With DFT-r2SCAN, we obtain for InGa$_{5}$P$_{4}$As$_{2}$ in P1 (remark: without LO-TO splitting) a highest Γ-point phonon frequency of 377 1/cm.
Calculations on ordered Ga$_{0.2}$Al$_{0.8}$P$_{0.2}$As$_{0.8}$ in Imm2 (at a pressure of 1.5 GPa) with DFT-r2SCAN (remark: without LO-TO splitting) yield a highest Γ-point phonon frequency of 440 1/cm.